Simulation summary

r²SCAN+D3(BJ) run on Mg4Ag3Au (Im-3m), neutral Mg-on-Au antisite, 64-atom cell, from the pure elements finished: E_form = 1.18 eV
PBE run on (010) Cd2ZnS2Se surface (Imm2, orthorhombic), 6.1 Å thin film (remark: doubtful: it includes the strain energy of another functional's geometry) finished: E_surf = 0.39 J m⁻²